Computed values

Cd4MnSe5 [R3m], at 2 GPa
functional: LDA
magnetic moment per atom: 0.50 Bohr magnetons per atom

orthorhombic SnMg2S3 [Immm]
functional: PBEsol
average electron effective mass: 0.39 mₑ

hexagonal MoWP2Br2 [P-6m2], at p = 1.5 GPa
functional: rVV10
density of states N(E) averaged over approximately EF ± 0.2 eV: 0.964 states/eV per atom

orthorhombic Pt2Ni2Mo3W [Pmm2]
functional: PBE
remark: doubtful: it includes the strain energy of another functional's geometry
ΔHf: -0.13 eV/atom

hexagonal WCr2Sr3O9 [P6_3/mmc]
functional: r2SCAN
largest atomic spin magnetic moment: 2.730 Bohr magnetons

cubic TiZrCaBaO6 [F-43m]
functional: PBEsol
average electron effective mass: 0.57 mₑ

AlBN2 [P3m1]
functional: rev-vdW-DF2
calculated band gap Eg: 0.53 eV

CuAu-ordered AlGaAs2
functional: HSE06@PBE
calculated lowest direct bandgap: 1.807 eV

tetragonal NiHg2F6 [P4_2/mnm]
functional: PBE+U
V/N: 15.3 Å^3/atom

monoclinic AlScN2O8 [C2]
functional: revPBE
remark: doubtful
harmonic mean of the directional hole effective masses: 6.436 mₑ

cubic InCu [Pm-3m]
functional: PBE
density of states N(E) averaged over approximately EF ± 0.2 eV: 0.396 states/eV per atom
elastic stiffness coefficient c11: 65.81 GPa
elastic stiffness coefficient c12: 72.54 GPa
elastic stiffness coefficient c44: -3.96 GPa

SrB6 [Pm-3m], on the lattice of LaB6
functional: PBE
aggregate compressional wave velocity VP: 9.557 km s⁻¹
aggregate shear-wave velocity VS: 5.773 km s⁻¹
Debye temperature (elastic): 875.0 K
experiment: unstrained SrB6 (Pm-3m): Debye temperature 889 K